CCSD(T)//ωB97X-D3(BJ) run on gas-phase dissociation GeH(NMe2)2 → GeH(NMe2) + NMe2 (remark: not checked against measurements) finished: bond dissociation energy at 0 K = 1.28 eV
r2SCAN on HSE06 geometries run on zinc-blende gallium phosphide, Si_P, charge 0, spin 1/2, about Cs symmetry, nucleus: Si with 4 Ga at 2.36 to 2.45 Å, part of the defect and with the most spin (remark: probably depends on the cell's size; sensitive to the k-mesh) finished: net unpaired spin inside the atomic Voronoi polyhedron = 0.166 electrons
ωB97X-D3(BJ) run on gaseous W(PH2)F5 finished: permanent electric dipole moment (μ) = 1.79 D
r²SCAN run on HfZrO4 (Pc), Al on Zr's site next to W on Hf's site, polar orthorhombic phase, Hf and Zr in alternate (001) planes, charge +1, atom: Al with 6 O at 1.90 to 2.10 Å, part of the defect finished: net Bader charge on Al in the ground state = 2.52 e